Calculated properties

| compound | space group | method | E$_{form}$ [eV/atom] |
|---|---|---|---|
| CaMg2Te3 | P63/mmc | r2SCAN | -1.3 |
| Pb$_{21}$CoV$_{7}$O$_{32}$(PO$_{4}$)$_{6}$ | R3, rhombohedral | r2SCAN+rVV10 | -2.0 |